First-principles data

At the DFT-r2SCAN level, AuLa2Sn (space group Amm2, #38) shows an absorption of a small sphere in water (400 to 700 nm) of 20 μm²/μm³ and an absorption of a small sphere in water (700 to 1350 nm) of 5.4 μm²/μm³.
At the DFT-r2SCAN level, Cu3GeS4 (space group I-42m, #121) shows a permittivity at 633 nm (ε1) of 6.4 and a permittivity at 633 nm (ε2) of 1.2.
At the DFT-r2SCAN level, LaO8S2Tl (space group R-3m, #166) shows a hole mass (in the ab plane) of 2.0 m_e and a hole mass (along c) of 47 m_e.
At the r2SCAN with spin–orbit coupling level, Ag2GeHgS2Te2 (space group C2, #5) shows a valence spin splitting of 81 meV, a conduction spin splitting of 33 meV and a conduction spin splitting coefficient α of 1.2 eV Å.
At the DFT-r2SCAN level, LaFeBC (space group P4/nmm) shows an electrons per atom (filled shells, La 5d) of 2.0, a band centre from the Fermi level (filled shells, La 5d) of -3.07 eV, an electrons per atom (filled shells, La 4f) of 0.2, a band centre from the Fermi level (filled shells, La 4f) of -2.20 eV, an electrons per atom (filled shells, Fe 3d) of 6.6 and a band centre from the Fermi level (filled shells, Fe 3d) of -2.83 eV.
According to DFT-r2SCAN, KReF8 (space group P4/nmm) has a mean Bader charge (K) of 0.94 e, a mean Bader charge (Re) of 3.54 e and a mean Bader charge (F) of -0.56 e.
At the DFT-HSE06 level, BaBr8Fe2K (space group P1, #1) shows a calculated least direct gap of 2.58 eV.
According to DFT-r2SCAN, Fe2HfTi (space group Fm-3m, #225) has a states at the Fermi level per eV per atom of its element (Hf 5d) of 0.11, a states at the Fermi level per eV per atom of its element (Ti 3d) of 0.17 and a states at the Fermi level per eV per atom of its element (Fe 3d) of 0.13.
At the GW (G0W0 from r2SCAN) level, AgZnGaTe3 (space group Cm) shows a calculated band gap of 1.1 eV.
According to DFT-r2SCAN, Sc6Si2SeS3 (space group C2/m) has a plasma frequency of 3.79 eV, a rms Fermi velocity of 5.94 ×10⁵ m/s, a resistivity times mean free path of 21.2 ×10⁻¹⁶ Ω m², a lowest plasma frequency of 3.36 eV, a highest plasma frequency of 4.01 eV and a resistivity times mean free path along best axis of 18.7 ×10⁻¹⁶ Ω m².
At the DFT-r2SCAN level, GaLaSn (space group Cc, #9) shows a states at the Fermi level per eV per atom of its element (La 5d) of 0.089, a states at the Fermi level per eV per atom of its element (La 4f) of 0.021, a states at the Fermi level per eV per atom of its element (Ga 4s) of 0.004, a states at the Fermi level per eV per atom of its element (Ga 4p) of 0.040, a states at the Fermi level per eV per atom of its element (Sn 5s) of 0.004 and a states at the Fermi level per eV per atom of its element (Sn 5p) of 0.027.
According to r2SCAN+rVV10, AlGaSe3 (space group Cmc21, #36) has an electrons per atom (filled shells, Ga 4s) of 1.0, a band centre from the valence band top (filled shells, Ga 4s) of -6.93 eV, an electrons per atom (filled shells, Ga 4p) of 1.7, an electrons per atom (filled shells, Al 3p) of 1.7, an electrons per atom (filled shells, Se 4p) of 4.5 and a band centre from the valence band top (filled shells, Se 4p) of -2.41 eV.
At the r2SCAN+rVV10 level, PdS4Sn (space group P2/m, #10) shows a volume of 21 Å³/atom.
At the DFT-HSE06 level, RhS3U (space group Pnma, #62) shows a calculated least direct gap of 0.32 eV.
According to DFT-r2SCAN, monoclinic HO2Y has a mean Bader basin volume (Y) of 12.4 Å³, a mean Bader basin volume (O) of 14.6 Å³ and a mean Bader basin volume (H) of 2.5 Å³.
At the DFT-r2SCAN level, HfCu5Zn7 (space group Imm2) shows a mean Bader basin volume (Hf) of 15.3 Å³, a mean Bader basin volume (Cu) of 12.8 Å³ and a mean Bader basin volume (Zn) of 13.7 Å³.